Simulation summary

Compound  System  Functional  Remark  Result
substitutional Ti on the Ru sublattice at the Σ7 (321)/[-111] STGB in CsCl-type RuAl  solute coverage of one atom per 1.00 nm²  RPBE  not checked against measurements  segregation energy from a substitutional site in bulk RuAl (negative if bound) (most stable site) -0.60 eV
hydroxylated hexagonal La2O3(0001) (10.0 OH/nm²)  N atom (in C9H24HfN3; bonded to 2 C and Hf; accepting an H bond from O; one of 3 alike) of the adsorbed product of the step O-H* + Hf(NEtMe)4 → O-Hf(NEtMe)3* + HNEtMe, surface coverage 0.83 nm⁻²  r2SCAN ΔSCF on r2SCAN+rVV10 geometries  not checked against measurements; one of several forms of this termination; the surface is metastable, as it has a lower form; the product may have lower forms; a little less sure, as it converged slowly  core-level N 1s binding-energy shift (relative to N bonded to 2 C and Hf in gaseous Hf(NEtMe)4) -1.51 eV; final-state (screening) part of the N 1s shift (relative to N bonded to 2 C and Hf in gaseous Hf(NEtMe)4) -0.75 eV
wurtzite AlN  pair made of scandium incorporated on the aluminum sublattice and titanium incorporated on the aluminum sublattice (ScAl–TiAl), charge -1, spin 1, about Cs symmetry, nucleus: Al with 4 N at 1.85 to 1.92 Å, 3.27 Å from the atom with the most spin, mean of 2 alike  DD-PBE0 on HSE06 geometries  -  quadrupole coupling eQVzz/h of ²⁷Al -4.79 MHz; net spin on the atom (in its Voronoi cell) 0.005 electrons
amorphous InGaZnO_x (In/Ga/Zn molar ratio 2/3/1)  O atom (bonded to 1 Ga and 3 Zn; 3.22 Å from the defect) at interstitial H (charge -1; as a hydroxyl; nearest metals Zn at 2.4 Å, Zn at 2.5 Å, In at 2.6 Å, Ga at 2.9 Å and Ga at 3.3 Å)  r2SCAN meta-GGA  such values missed their lab check; a learned potential made the glass; metals trap two of the electrons, and in HSE06 such forms are almost never as stable as charge +1; includes a lasting rearrangement of the glass  quadrupole coupling C_Q of ¹⁷O 3.02 MHz; field-gradient asymmetry η 0.55
a 6-atom Mg cluster on bare GaAs(110)  lowest form found, unreacted with the surface  r2SCAN+rVV10  this method missed its lab check; the flat form isn't level  binding energy per atom against isolated adatoms (positive if bound) 0.08 eV; energy to detach one atom as an isolated adatom 0.00 eV; energy per atom relative to the bulk metal 0.10 eV; binding energy per atom against free atoms (positive if bound) 1.71 eV; energy to split into adsorbed clusters of 3 and 3 atoms 0.44 eV
AlH2Cl adsorbed on Al-terminated D023-ZrAl3(110)  -  rev-vdW-DF2  -  shortest bond from adsorbate Al to surface Al 2.64 Å; shortest bond from adsorbate Al to surface Zr 2.86 Å; shortest bond from adsorbate H to surface Al 1.75 Å; Al-Cl bond length within the adsorbate 2.15 Å; Al-H bond length within the adsorbate 1.79 Å
thermal ALD of Cu on Cu(111) with [Cu(iPr-amd)]2 as precursor and Zn(C2H5)2 as co-reactant  doses: 10 Pa for 2 s then 100 Pa for 10 s, with 5 s purges, iPr-amd: N,N'-diisopropylacetamidinate  a mean-field microkinetic model on optB88-vdW//rev-vdW-DF2 (worse than guessing on published processes)  this model missed its lab check; the window may not be saturated; the precursor already loosens a ligand as it lands; the model has no sink for the precursor's carbon, so any that stays limits growth  lowest temperature of the ALD window (scanned from 50 to 400 °C) 50 °C
Ta on the Co site at the CSL interface between Si-terminated CoSi2(111) and N-terminated TaN(0001) in the WC structure  interfacial solute density of one atom per 0.86 nm², 7:12 surface cells in coincidence at 10.9°, TaN side strained by -2.2% and -2.2%  r2SCAN meta-GGA  not checked against measurements; an idealized interface, with no sites tried inside the TaN; may depend strongly on the coverage; a lower structure may exist; the clean interface may be only metastable; the conductor would break within itself first; the fracture surfaces are metastable  free-surface segregation energy from its most stable form, off the lattice sites beside an empty Co site, in bulk CoSi2 (negative if bound) (solute on the CoSi2 fracture surface) -0.91 eV